[harmonic transition-state theory on r²SCAN+rVV10//rev-vdW-DF2] the reaction CH3C(C)CCH2* → CH3CC* + CH2C* on Ru(0001) (remark: the same calculation in rev-vdW-DF2 missed its lab check on barriers): log10 k_fwd (s⁻¹) at 200 °C = 4.1, log10 k_fwd (s⁻¹) at 300 °C = 5.7, log10 k_fwd (s⁻¹) at 400 °C = 6.9, log10 of the site-normalized backward rate constant in s⁻¹ at unit coverages, 300 °C = 2.2
[harmonic transition-state theory on r²SCAN+rVV10//rev-vdW-DF2] bond scission of adsorbed CH₂C(O)CHCHCH that gives CH₂C(O)CHCCH* and H* on molybdenum (110) (remark: the same calculation in rev-vdW-DF2 missed its lab check on barriers): log10 k_fwd (s⁻¹) at 200 °C = 7.7, log10 k_fwd (s⁻¹) at 300 °C = 8.7, log10 k_fwd (s⁻¹) at 400 °C = 9.4, log10 of the site-normalized backward rate constant in s⁻¹ at unit coverages, 300 °C = 3.3
[harmonic transition-state theory on RPBE//rev-vdW-DF2] reaction Rh(acac)3* + H* → Rh(acac)2* + Hacac* on Rh(211), Hacac: acetylacetone (enol), acac: acetylacetonate (remark: the saddle is only one stage's, and another may be higher; DFT didn't follow the whole path): base-10 logarithm of the per-site forward rate constant in s⁻¹ at 200 °C and unit coverages = -8.5, base-10 logarithm of the per-site forward rate constant in s⁻¹ at 300 °C and unit coverages = -4.8, base-10 logarithm of the per-site forward rate constant in s⁻¹ at 400 °C and unit coverages = -2.1, log10 of the site-normalized backward rate constant in s⁻¹ at unit coverages, 300 °C = -14.4